DFT results

## AlPtFe₂C (P4/mmm, No. 123), on the lattice of Fe2NiAlC
r2SCAN results
remark: doubtful
orbital moment of the most magnetic element: 0.013 μB

## PbSi5Ge6 (P3m1), at 0.5 GPa
HSE06 results
volume: 23 Å³/atom

## H₄PbNCl₃ (R3, No. 146)
rev-vdW-DF2 results
lowest optical phonon at the zone centre (negative if imaginary): 61.66 cm⁻¹

## Cu₂SrGeSb₂ (P-3m1, No. 164)
PBEsol results
formation energy: -0.2 eV/atom

## PtSnHfTe₆ (P3m1, No. 156)
r2SCAN results
density of states within about 0.2 eV of the Fermi level: 0.274 states/eV per atom

## In₄RhLa₂Ge₂ (I4/mmm, No. 139)
r2SCAN results
density: 7.460 g/cm³
mean distance to the nearest neighbour: 2.892 Å
lattice constant a: 4.527 Å
lattice constant c: 21.41 Å
mean distance from the In site to its 11 nearest neighbours: 3.102 Å

## In5AlN4Sb2 (P3m1)
r2SCAN+SOC results
density of states within about 0.4 eV of the Fermi level: 0.229 states/eV per atom

## Al₃B₅N₅As₃ (P3m1, No. 156)
PET-OMAD-S (machine-learned potential) results
elastic constant C11: 269.5 GPa
elastic constant C12: 146.0 GPa
elastic constant C13: 47.34 GPa
elastic constant C33: 292.2 GPa
elastic constant C44: -145.6 GPa

## Bi2O3 (P-421c), -1% biaxial strain in the (001) plane
SCAN results
mean electron effective mass: 0.31 m_e

## Sn₂MgSrSe₄ (P2/m, No. 10)
PBEsol results
volume: 26 Å³/atom

## Li2NbVSe4 (P-6m2)
PBEsol results
remark: without LO-TO splitting
highest zone-center phonon frequency: 398 cm-1

## C₁₈H₈N₄O₂ (C2/m, No. 12)
rVV10 results
remark: without LO-TO splitting
highest zone-center phonon frequency: 3099 cm-1

## Ga₄B₃P₇ (Imm2, No. 44), on the lattice of Al4B3P7
HSE06 results
calculated smallest direct gap: 1.629 eV

## Sc₂Y₃SiTe₅ (C2/m, No. 12)
r2SCAN results
volume: 30 Å³/atom

## MgHg₃CdTe₅ (R3m, No. 160), at 1.5 GPa
r2SCAN results
volume: 34 Å³/atom

## LiHfCoGe (F-43m), on the lattice of LiHfIrGe
r2SCAN results
shear modulus (Hill average): 54.95 GPa
Young's modulus (Hill average): 135.7 GPa
elastic constant C11: 143.8 GPa
elastic constant C12: 55.86 GPa
elastic constant C44: 63.80 GPa

## rhombohedral Se (R-3, No. 148), at 3 GPa
HSE06+D3 results
mean electron effective mass: 0.31 m_e

## TaAgLi₂Se₂S₂ (Fmm2, No. 42)
GW (G0W0@HSE06) results
calculated band gap: 2.9 eV

## MoLi₃O₃H₃ (R3, No. 146)
HSE06 results
density: 2.796 g/cm³
mean distance to the nearest neighbour: 1.863 Å
lattice constant a: 5.154 Å
lattice constant c: 12.99 Å
mean distance from the H site to its 4 nearest neighbours: 2.011 Å

## TiMg₂SiN₄ (Pmn2₁, No. 31)
HSE06 results
lattice constant a: 6.364 Å
lattice constant b: 5.683 Å
lattice constant c: 5.044 Å
density: 3.288 g/cm³
mean distance to the nearest neighbour: 1.840 Å
shortest distance from Mg to its first shell of neighbours: 2.037 Å

## MnB₂GeO₆ (R-3, No. 148), spins alternating (10-10) planes
PBEsol results
largest spin moment on one atom: 4.355 μB
energy relative to the ferromagnetic start: -5.75 meV per Mn atom

## NiPtCoSi₆ (P3m1, No. 156)
vdW-DF-cx results
remark: doubtful: it includes the strain energy of another functional's geometry
formation energy: -0.4 eV/atom

## PtVGe (P2₁/m, No. 11)
HSE06 results
volume: 14 Å³/atom

## Ti₄C₃Sb (R-3m, No. 166)
PET-OMAD-S (machine-learned potential) results
bulk modulus: 176 GPa